First-principles data

According to HSE06+D3(BJ)//r2SCAN+rVV10, the Co_6 cluster on α-cristobalite SiO2(101) (2.4 OSiMe3/nm², 2.4 OH/nm²) (lowest form found, unreacted with the surface) (remark: the same calculation in r2SCAN+rVV10 missed its lab check; may include a change of the surface itself; an atom lies within the surface; rests on an intact structure that is metastable against reacting with the surface) has a cluster binding energy per atom with respect to atoms in vacuum (> 0 if bound) of 1.73 eV and a fragmentation energy, N → 4 + 2 atoms, both fragments adsorbed of 1.95 eV.